AlEt3 adsorbed on bare Ge(100), with buckled dimers (p(2×2)), coverage 0.78 per nm², intact by r²SCAN+rVV10 (remark: this method missed its lab check; counts from the monomer, though the vapour can be largely dimers; at best metastable, as a reacted form is lower in r2SCAN+rVV10) -> adsorption energy E_ads (negative = exothermic) -1.34 eV
a-TiO2 with an OH site density of 4.1 sites/nm², reaction O-H* + HfCl4 → O-HfCl3* + HCl at a full inhibitor layer of acetic acid (bound by AcOH + OH* → C2H3O2* + H2O; 4.1 per nm²), less one molecule per cell,, supercell area of 1.46 nm² by optB88-vdW//r²SCAN+rVV10 (remark: not checked against measurements; one patch of a glass that a learned potential made) -> energy of the transition state with respect to the separated reactants -0.69 eV, activation energy Ea referenced to the adsorbed state 0.49 eV, increase in TS energy caused by the inhibitor, relative to the uninhibited surface, each at its best site 0.69 eV, reaction energy to the adsorbed products, relative to the separated reactants -0.86 eV, reaction energy including product desorption, relative to the separated reactants -0.52 eV
elementary step CH2CHCH* + * → CHCHCH* + H* on NiSi2(111) with Si termination by rev-vdW-DF2 (remark: this method missed its lab check) -> activation energy from the adsorbed reactant 1.17 eV
vacuum-separated HfO2 (010) slab containing 6 cation planes and constructed from the non-centrosymmetric orthorhombic structure (space group Pca2_1), polar c axis, coverage of 1 HCl per 26 Å² on each face by one-shot HSE06 on r²SCAN+rVV10 orbitals and geometries (remark: this method missed its lab check; sensitive to the arrangement of H; the k-mesh can miss a band edge) -> average bulk-referenced IP of the two surfaces 9.28 eV
InGaZnO4 in a low-density amorphous state at 5.24 g/cm³, O atom (bonded to 3 Ga; to 3 Ga and 1 Zn without the defect; 3.61 Å from the defect) at an O vacancy (charge +2; the missing O was bonded to 2 In and 2 Zn; nearest metals In at 2.4 Å, Zn at 2.4 Å, Zn at 2.5 Å, In at 2.7 Å and Ga at 3.4 Å) by HSE06 on r²SCAN geometries (remark: such values missed their lab check; a learned potential made the glass) -> C_Q (e²qQ/h) of ¹⁷O -3.65 MHz
Ta single atom on a free-standing 1H-MoSe2 monolayer with a single O-for-Se substitution in the top Se layer by HSE06+rVV10 on r²SCAN+rVV10 geometries (remark: not checked against measurements; the atom pulls one of the sheet's from its place; a trap on the path costs more to leave; leaving the opening costs more) -> activation energy for passing through the sheet from above, starting from the landing site 1.13 eV, out-of-plane diffusion barrier across the sheet from the bottom side, from the landing site 1.75 eV
the gas-phase reaction ScCp2(nPr) → ScCp2 + nPr by r²SCAN-D4//PBE0-D3(BJ) (remark: not checked against measurements) -> bond strength as the dissociation enthalpy at T = 298 K 238.2 kJ/mol
zinc-blende AlP (space group F-43m), interstitial Ru by DFT-HSE06 (remark: a lower state may be missing; a charge may not be stable; a further charge may be stable; this method missed its lab check) -> lowest stable charge state q -2 e
rocksalt-structured AlN with 16.7% of its cation sites taken by Mg and 16.7% by Hf, stress-free, Al32Mg8Hf8N48 SQS supercell, one configuration by HSE06 on r²SCAN+rVV10 geometries (remark: this method missed its lab check) -> calculated VBM–CBM gap (counting any defect levels) 2.96 eV
sapphire (Al2O3), C_O defect, charge -2, atom: C with 5 Al at 1.88 to 2.00 Å, part of the defect by r²SCAN ΔSCF (remark: such values missed their lab check; less sure, as charge may have moved towards the hole) -> C 1s BE shift referenced to the carbon-on-aluminum defect with charge +1 -12.89 eV, final-state contribution to the C 1s core-level shift relative to C on the Al site in charge state +1 -0.59 eV
bond scission of adsorbed CH3CHCH that gives CH3CCH* and H* on rhodium (211) by optB88-vdW//rev-vdW-DF2 (remark: the same calculation in rev-vdW-DF2 missed its lab check) -> activation energy from the adsorbed reactant 0.50 eV
short-circuited SrRuO3/BaTiO3/SrRuO3 (001) capacitor with a tetragonal P4mm film and SrO-terminated electrodes, 17 cation planes thick, ending in TiO2, cubic perovskite SrRuO3 strained to fit the film, abrupt single-domain model, with Hf in place of all the outermost cations at its top interface, polarized away from the top interface by PBEsol on r²SCAN+rVV10 geometries (remark: not checked against measurements; a band edge may be pinned at the Fermi level) -> out-of-plane electric field Ez inside the film (negative if antiparallel to P) -1.8 MV/cm
gaseous In(C5Me5)Me, name: methyl(pentamethylcyclopentadienyl)indium by binary-encounter-Bethe (BEB) theory on Hartree-Fock orbitals with an ωB97M-V threshold (remark: not checked against measurements) -> total electron-impact ionization cross section Q_ion(8 eV) 0.597 Å², total electron-impact ionization cross section Q_ion(10 eV) 2.00 Å², total electron-impact ionization cross section Q_ion(12 eV) 3.45 Å², total electron-impact ionization cross section Q_ion(15 eV) 5.98 Å², total electron-impact ionization cross section Q_ion(20 eV) 12.6 Å², total electron-impact ionization cross section Q_ion(30 eV) 22.1 Å²
Hacac adsorbed on Al/Sc-terminated Al3Sc(111), Hacac: acetylacetone (enol) by detailed balance with unit sticking on rev-vdW-DF2 (remark: this method missed its lab check on binding energies) -> log10 of the desorption rate constant in s⁻¹ at 200 °C 1.4, log10 of the desorption rate constant in s⁻¹ at 300 °C 4.4, log10 of the desorption rate constant in s⁻¹ at 400 °C 6.4
amorphous In-Ga-Zn oxide (In:Ga:Zn = 3:2:1), O atom (bonded to 3 In and 1 Ga; 3.94 Å from the defect) at interstitial H (charge +1; as a hydroxyl; nearest metals Ga at 2.4 Å, In at 2.6 Å, Zn at 2.6 Å, Ga at 2.8 Å and In at 3.1 Å) by DFT-r2SCAN (remark: not checked against measurements; a learned potential made the glass; without the cell's charged background, about 0.2 eV higher per unit of positive charge; with the core hole its sign may differ) -> initial-state oxygen 1s core-electron binding energy minus its mean value in the film without defects 0.81 eV, initial-state O 1s core-level shift (CLS) from the same atom's binding energy in the pristine structure 0.15 eV
the reaction WHCp2* → WH(Cp)* + (Cp)* on W(110) by optB88-vdW//rev-vdW-DF2 (remark: the same calculation in rev-vdW-DF2 missed its lab check) -> activation energy from the adsorbed reactant 0.15 eV